When interstitial F in wurtzite CdS (P63mc) is calculated with DD-RSH-CAM (remark: a lower state may be missing; this method missed its lab check), the transition level above valence band (+1/-1) is 0.90 eV and the transition level below conduction band (+1/-1) is 1.91 eV.
We ran r2SCAN+rVV10 on rock salt AlN with Mg on 8.33% of the cation sites and Hf on 8.33% of the cation sites (stress-free, one quasi-random Al40Mg4Hf4N48 cell) and found that its effective coordination number of N is 5.9 and its mean bond length of N is 2.051 Å.
When near-interface oxygen vacancy in a-SiO<sub>2</sub>/a-InGaZnO<sub>4</sub> (0.7 Å from interface 2 in a-InGaZnO<sub>4</sub>, coordinated by 1 In, 1 Si and 1 Zn) is calculated with r2SCAN meta-GGA (remark: one site in one model; a lower structure may be missing; the same calculation in HSE06 missed its lab check), the effective correlation energy U (charge +1) is -2.96 eV.
When an isolated pair of neutral V and Ge atoms (lowest electronic state found, spin-unrestricted) is calculated with scalar-relativistic r2SCAN, the net number of unpaired spins (0.25 Å apart) is 1, the net number of unpaired spins (0.3 Å apart) is 1, the net number of unpaired spins (0.35 Å apart) is 1, the net number of unpaired spins (0.4 Å apart) is 1, the net number of unpaired spins (0.45 Å apart) is 1 and the net number of unpaired spins (0.5 Å apart) is 1.
We ran DFT (PBEsol) on layered hexagonal (held flat) AlN with Ca on 4.17% of the cation sites and Hf on 4.17% of the cation sites (stress-free, one quasi-random Al44Ca2Hf2N48 cell) (remark: not checked against measurements) and found that its lattice constant a is 3.349 Å and its lattice constant c is 4.202 Å.
When Mn<sub>Si</sub> in c-silicon (charge -2, spin 5/2, about Td symmetry, nucleus: Si with 4 Si at 2.35 to 2.36 Å, 7.71 Å from the atom with the most spin, mean of 12 alike) is calculated with HSE06 hybrid DFT, the net spin on the atom (in its Voronoi cell) is 0.003 electrons and the net p spin on the atom (in its PAW sphere) is 0.001 electrons.
When B<sub>Al</sub> in ordered In<sub>0.125</sub>Al<sub>0.875</sub>N (Cm) (ordered compound, not a random alloy, Wyckoff site 4b, 4 × N at d<sub>avg</sub> = 1.89 Å) is calculated with HSE06 hybrid DFT, the emission width at 300 K (electron capture at charge +1) is 0.64 eV.
When HBr-adsorbed AlN(10-10) (surface density 1.1 HBr nm⁻², no preadsorbed species) (0.93 nm² supercell) is calculated with r2SCAN+rVV10, the mean Bader charge (added H bonded to 1 N) is 0.37 e and the mean H-N bond length (added H bonded to 1 N) is 1.022 Å.
We ran r2SCAN meta-GGA on an O atom (neighbours Ga at 1.89 Å (which has 5 O), Ga at 1.89 Å (4 O), Ga at 1.92 Å (3 O); 2.62 Å from the defect) at an O vacancy holding one H (charge 0; as H on metal; the missing O was bonded to 3 Ga; nearest metals Ga at 1.3 Å, Ga at 1.7 Å, Ga at 2.8 Å, Ga at 3.3 Å and Ga at 3.5 Å) in amorphous Ga-Zn oxide (Ga:Zn = 5:1) (remark: a learned potential made the glass; this form is never the stable one in HSE06) and found that its net s spin on the atom (in its PAW sphere) is 0.005 electrons and its net p spin on the atom (in its PAW sphere) is 0.046 electrons.
We ran transition-state theory on rev-vdW-DF2//r2SCAN+rVV10 on the reaction Et2S → C2H5S* + C2H5* (Et2S = diethyl sulfide) on clean TiN(100) (1.16 nm² supercell, gas pressure 10 Pa) (remark: this method missed its lab check on sticking probabilities; the product can fall back, so it assumes a further step that takes 1 s) and found that its log10 of the net rate per site in s⁻¹, ignoring competing reactions (150 °C) is -1.0, its log10 of the net rate per site in s⁻¹, ignoring competing reactions (250 °C) is -0.8, its log10 of the net rate per site in s⁻¹, ignoring competing reactions (350 °C) is -2.4 and its log10 of the net rate per site in s⁻¹, ignoring competing reactions (450 °C) is -3.7.
When the reaction [C2H5S]* + Mo(CO)6 → [C2H5S]Mo(CO)5* + CO at a full inhibitor layer of ethanethiol (bound by EtSH → C2H5S* + ½ H2; 6.1 per nm²), less one molecule per cell, on bare W(110) (1.48 nm² cell) is calculated with r2SCAN+rVV10 (remark: an unconfirmed saddle; other bonds change too), the Bader charge of the reacting S atom at the transition state is -0.58 e, the Bader charge of the reacting Mo atom at the transition state is 1.43 e and the Bader charge of the reacting C atom at the transition state is 1.14 e.
We ran r2SCAN+rVV10 on tetragonal (P42/nmc) ZrO2 with Si on 6.25% of the cation sites (clamped to the polar phase's (111) plane at -1% biaxial strain, in its own lowest orientation, one quasi-random Zr30Si2O64 cell) (remark: not checked against measurements; the tetragonal cell is distorted, and is tetragonal only on average) and found that its mean optical permittivity is 4.96.
When the reaction cyclo[C(CH2CH3)CH2CH2CH2CH2CH]* → cyclo[C(CH2CH3)CH2CH2CH2CHCH]* + H* on Mo(321) is calculated with harmonic transition-state theory on optB88-vdW//rev-vdW-DF2 (remark: the same calculation in rev-vdW-DF2 missed its lab check on barriers), the log10 of the forward rate constant in s⁻¹ (200 °C) is 11.2, the log10 of the forward rate constant in s⁻¹ (300 °C) is 11.6, the log10 of the forward rate constant in s⁻¹ (400 °C) is 11.9, the log10 of the backward rate constant in s⁻¹ (300 °C, per site at unit coverages) is 3.1 and the log10 of the reaction probability per collision from the gas (300 °C) is 0.0.
We ran r2SCAN+rVV10 on epitaxial Pd strained to the in-plane lattice of Mg(0001) and found that its biaxial misfit strain (positive if stretched) (against its own fcc (111)) is 15.5 %.
When an O atom (bonded to 1 In, 1 Ga and 2 Zn; 3.16 Å from the defect) at an O vacancy holding one H (charge -1; as H on metal; the missing O was bonded to 1 Ga and 2 Zn; nearest metals Ga at 1.8 Å, Zn at 2.1 Å, In at 2.5 Å, Zn at 3.0 Å and Zn at 3.4 Å) in amorphous InGaZnO4 is calculated with HSE06 on r2SCAN geometries (remark: such values missed their lab check; a learned potential made the glass; metals trap two of the electrons, and in HSE06 such forms are almost never as stable as charge +1; includes a lasting rearrangement of the glass; the sign means little, as η is near 1), the quadrupole coupling C_Q of ¹⁷O is -2.98 MHz.
We ran LC-ωPBE-D3(BJ)/SMD//B3LYP-D4 on Ge–H bond cleavage in GeF<sub>3</sub>-H by F⁻ in aqueous solution (3 additional explicit water molecules, 1 M etchant, associative pathway, not the lowest path found) (remark: this method missed its lab check; rough, as a constrained structure stands in for a saddle; ωB97M-V's barriers for Ge and SiGe are far above those from measured etch rates) and found that its Gibbs energy barrier at 25 °C (largest rise from the reactants or any minimum reached first) is 94.0 kJ/mol.
We ran RPA@PBEsol//r2SCAN+rVV10 on HF adsorption on clean Ia-3 In<sub>2</sub>O<sub>3</sub>(111) (molecular adsorbate, areal density 0.56 nm⁻²) (remark: not checked against measurements; at best metastable, as a reacted form is lower in r2SCAN+rVV10) and found that its adsorption energy (negative if bound) is -0.20 eV.
We ran HSE06 on r2SCAN+rVV10 geometries on gadolinium substituted on the hafnium site at the 180° domain wall on (010) in ferroelectric Pca2_1 HfO<sub>2</sub> (tetragonal order retained and polar layers in registry across the DW, defect charge -1, site (0, 0, 0) of the nonpolar reference cell, 1 defect/53 Å² of DW, DW propagation by intra-tetrahedral O displacement) (remark: not checked against measurements; uncorrected for its images' field, which can attract the wall) and found that its barrier for the wall to step through the defect (easier direction) is 0.027 eV, its barrier for the wall to step through the defect (harder direction) is 0.228 eV, its highest overall climb for the wall to pass the defect (easier direction) is 0.399 eV and its highest overall climb for the wall to pass the defect (harder direction) is 0.447 eV.
We ran PBE0-D3(BJ)//ωB97X-D3(BJ) on gaseous CuCl(NMe3) (name: chloro(trimethylamine)copper) (remark: not checked against measurements; the ion is at best metastable) and found that its anion vertical detachment energy is 0.73 eV.
When Al on C's site next to a vacancy of C in C (Fd-3m) (in its lowest form at each charge) is calculated with DD-r2SCAN, the lowest principal value of the elastic dipole (positive if it expands the crystal) (charge 0) is -5.2 eV, the middle principal value of the elastic dipole (positive if it expands the crystal) (charge 0) is 20.2 eV and the highest principal value of the elastic dipole (positive if it expands the crystal) (charge 0) is 28.3 eV.
When the reaction [C2H3O2]* + Hf(NMe2)4 → NMe2* + [C2H3O2]Hf(NMe2)3* (Hf(NMe2)4 = tetrakis(dimethylamido)hafnium) at a full inhibitor layer of acetic acid (bound by AcOH + OH* → C2H3O2* + H2O; 5.6 per nm²) on Cu2O(100) with 5.6 bridging OH per nm² (a model of copper's native oxide) (1.43 nm² cell) is calculated with rev-vdW-DF2//r2SCAN+rVV10 (remark: not checked against measurements; an unconfirmed saddle), the transition-state energy (relative to the separated reactants) is 1.30 eV and the activation barrier (from the adsorbed state) is 1.53 eV.
When Mo(CO)₆(ads) → Mo(CO)₅(ads) + CO(ads) on hexagonal MoSi₂(101̄1) (Si termination) is calculated with optB88-vdW//rev-vdW-DF2 (remark: the same calculation in rev-vdW-DF2 missed its lab check), the activation barrier from the adsorbed reactant is 0.97 eV and the energy of the transition state relative to the gas-phase reactant is 0.42 eV.
We ran HSE06-D3(BJ)//r2SCAN+rVV10 on the etch step (*O)3SiF + SF4(g) → (*O)2SiF2 + *OSF3 (SF4 breaking the Si-O back bond) on SiO<sub>2</sub> (amorphous, OH surface density 4.1/nm²) (reacting Si: initial d(Si-F) = 1.58 Å, d(Si-O) = 1.60, 1.61, 1.63 Å, 1.60 Å bond broken, 1.45 nm² supercell) (remark: one patch of a glass that a learned potential made; one site of one small amorphous model; the reference surface relaxed to a lower form; the surface is metastable, as it has a lower form) and found that its calculated gap of the thin slab with its surface states (before the step) is 7.35 eV, its highest occupied level of the slab (before the step, relative to vacuum) is -9.27 eV, its lowest unoccupied level of the slab (before the step, relative to vacuum) is -1.92 eV and its calculated gap of the thin slab with its surface states (with the products adsorbed) is 6.67 eV.
We ran r2SCAN ΔSCF on an O atom (neighbours Ga at 1.91 Å (which has 4 O), Zn at 2.08 Å (4 O), In at 2.25 Å (5 O), In at 2.31 Å (5 O); 2.26 Å from the defect) at an O vacancy (charge +2; the missing O was bonded to 1 In and 2 Ga; nearest metals In at 2.2 Å, Ga at 2.2 Å, Ga at 2.3 Å, In at 3.4 Å and Zn at 3.4 Å) in non-crystalline In–Ga–Zn oxide with [In]:[Ga]:[Zn] = 2:3:1 (remark: not checked against measurements; a learned potential made the glass; without the cell's charged background, about 0.2 eV higher per unit of positive charge) and found that its core-level O 1s binding-energy shift (relative to its element's mean in the defect-free film) is 0.51 eV.
We ran ωB97M-V//ωB97X-D3(BJ) on the gas-phase dissociative ionization e⁻ + SiCl(OMe)3 → SiCl(OMe)2⁺ + OCH3 + 2 e⁻ (remark: not checked against measurements) and found that its thermochemical threshold energy at 0 K is 11.82 eV.
We ran ωB97M-V/SMD//B3LYP-D4 on the aqueous cleavage of the Si-O bond of C6H18O3Si3 (SMILES C[Si]1(C)O[Si](C)(C)[O:2][Si:1](C)(C)O1, between its mapped atoms) by water (microsolvated by 3 additional waters, in pure water, direct adduct-free channel) (remark: this method missed its lab check) and found that its Gibbs energy of the reactant complex relative to the separated reactants (25 °C) is 23.0 kJ/mol, its Gibbs energy of the transition state relative to the separated reactants (Si-O forms, Si-O breaks and 4 H transfers, 25 °C) is 142.4 kJ/mol and its Gibbs energy of the product complex relative to the separated reactants (25 °C) is 20.2 kJ/mol.
We ran scalar-relativistic r2SCAN on an isolated pair of neutral Kr and Zr atoms (lowest electronic state found, relative to the separate atoms) (remark: not checked against measurements) and found that its interaction energy (0.3 Å apart) is 9086.0 eV, its interaction energy (0.35 Å apart) is 6072.2 eV, its interaction energy (0.4 Å apart) is 4231.1 eV, its interaction energy (0.45 Å apart) is 3082.9 eV, its interaction energy (0.5 Å apart) is 2246.6 eV and its interaction energy (0.6 Å apart) is 1205.9 eV.
We ran HSE06 at r2SCAN's lattice on B on Si's site next to Si on N's site in β-Si3N4 (P63/m) (charge +2, C1 symmetry, local vibrational mode: the highest of 2, mainly a stretch of N-B) and found that its harmonic wavenumber is 1272 cm-1.
We ran optB88-vdW//rev-vdW-DF2 on atomic H adsorbed on Ru(0001) precovered with 10.1 H per nm² (1.59 nm² cell) (remark: the same calculation in rev-vdW-DF2 missed its lab check on clean surfaces; the search may have missed a lower arrangement of the layer) and found that its formation energy (against H2(g)) is -0.48 eV.
When the loss of H⁺ from the neutral complex [Zr(H<sub>3</sub>SiO<sub>4</sub>)(OH)<sub>3</sub>(H<sub>2</sub>O)<sub>2</sub>] to give [Zr(H<sub>3</sub>SiO<sub>4</sub>)(OH)<sub>4</sub>(H<sub>2</sub>O)]⁻ in water (ligand, in any protonation state: silicate) is calculated with LC-ωPBE-D3(BJ)/SMD//B3LYP-D4 with no outer waters and a literature proton hydration energy (remark: the same calculation in ωB97M-V/SMD missed its lab check; the method's mean absolute error on like measurements is 4.1 log units), the pKa at 25 °C is 10.5.
We ran ωB97M-V//ωB97X-D3(BJ) on the gas-phase dissociation GaHI → GaH + I (remark: not checked against measurements) and found that its bond dissociation energy at 0 K is 1.57 eV.
When the gas-phase reaction Mo(CO)5 + Si(OH)(CH3)(OSiH3)2 → MoH(OSi(CH3)(OSiH3)2)(CO)5 (second reactant: a molecular model of a silanol beside a methyl; surface modeled: a low-k organosilicate) is calculated with transition-state theory with Eckart tunneling on ωB97M-V//ωB97X-D3(BJ) (remark: not checked against measurements), the log10 of the reaction probability per collision (100 °C, high-pressure limit) is -15.5, the log10 of the reaction probability per collision (200 °C, high-pressure limit) is -13.8, the log10 of the reaction probability per collision (300 °C, high-pressure limit) is -12.6 and the log10 of the reaction probability per collision (400 °C, high-pressure limit) is -11.8.